DFT (r2SCAN) run on NdScSi (space group I4/mmm) finished: ratio of absorption cross-section to particle volume for a small sphere suspended in water at wavelengths of 400 to 700 nm = 17 μm²/μm³, ratio of absorption cross-section to particle volume for a small sphere suspended in water at wavelengths of 700 to 1350 nm = 4.5 μm²/μm³